Simulation summary

C<sub>16</sub>H<sub>11</sub>ClO (No. 1)
functional: CAM-B3LYP
calculated E<sub>g</sub> (direct): 5.776 eV

lithium metathiogermanate (No. 44)
functional: HSE
calculated E<sub>g</sub> (direct): 2.409 eV
optical transition energy (median): 7.438 eV